DFT results

| compound | symmetry | system | method | remark | result |
|---|---|---|---|---|---|
| cobalt (Co) | Fm-3m | Ti_Co-N_i pair, 1.93 Å pair in a 108-site cell, 4 host atoms common to both first shells, N–Co coordination number 5 | PBEsol on rescaled r²SCAN geometries | not checked against measurements | binding energy (positive if they attract) 0.113 eV |
| Rh | Fm-3m | Ti-H pair (Ti on Rh's site and interstitial H), 108-site supercell, 1.90 Å apart, sharing 3 host neighbours, H beside 3 Rh | r2SCAN | not checked against measurements | binding energy (positive if they attract) -0.204 eV |
| aluminum (Al) | Fm-3m | Cu_Al–Cu_Al defect pair, supercell, N_sites = 108 | RPBE on rescaled r²SCAN geometries | the same calculation in r2SCAN missed its lab check on indium's pairs in Cu and Ag; may not be converged with the k-mesh | binding energy (of the most stable configuration found, positive if they attract) 0.044 eV |
| ruthenium (Ru) | P63/mmc | Al-Cl complex (substitutional Al and off-center substitutional Cl on two Ru sites), cell with 96 lattice sites, actual separation 3.68 Å, nominal site separation 4.27 Å, 3 bridging host atoms, Cl 3-fold coordinated to Ru | PBEsol on rescaled r²SCAN geometries | the same calculation in r2SCAN missed its lab check on indium's pairs in Cu and Ag; may include binding to the vacancy beside Cl; the interaction reaches far, so further shells and periodic images may matter | binding energy (positive if they attract) -0.080 eV |
| molybdenum (Mo) | Im-3m | Ti-F complex (substitutional Ti and off-center substitutional F on two Mo sites), separated by 3.38 Å, their lattice sites by 2.73 Å, no host atom adjacent to both, 5 Mo around F, 108-site supercell | r2SCAN | this method missed its lab check on indium's pairs in Cu and Ag; may include binding to the vacancy beside F | binding energy (positive if they attract) -0.181 eV |
| nickel monosilicide (NiSi) | Pnma | As_Si–As_Si defect pair, MnP-type, supercell with 96 lattice sites, 2.80 Å apart after relaxation, sites 2.65 Å apart in the perfect lattice, 2 host neighbours in common | PBEsol on rescaled r²SCAN geometries | not checked against measurements | binding energy (positive if they attract) 0.002 eV |
| Hf adatom on a free-standing 1H-MoTe2 monolayer with a V_Te2 column vacancy (top and bottom Te of the same column missing) | - | - | HSE06+rVV10 on r²SCAN+rVV10 geometries | the same calculation in r2SCAN+rVV10 missed its lab check; at its deepest site the atom has taken the place of one Mo, which it pushed off | binding energy (at its deepest site, against the free atom, positive if bound) 7.43 eV; energy relative to an adatom on the pristine sheet (at its deepest site) -5.22 eV |
| copper dialuminide (CuAl2) | I4/mcm | O-S interstitial pair, structure: θ phase, supercell: 96 sites, pair distance: 4.91 Å, shared host neighbours: none, O coordination: 4 Al, S coordination: 4 Al | PBEsol on rescaled r²SCAN geometries | not checked against measurements; the lone S has another site of nearly the same energy | binding energy (positive if they attract) -0.024 eV |
| copper (Cu) | Fm-3m | Co_Cu-C_i pair, 4.03 Å pair in a 108-site cell, 1 host atom common to both first shells, C–Cu coordination number 6 | PBEsol on rescaled r²SCAN geometries | not checked against measurements | binding energy (positive if they attract) 0.027 eV |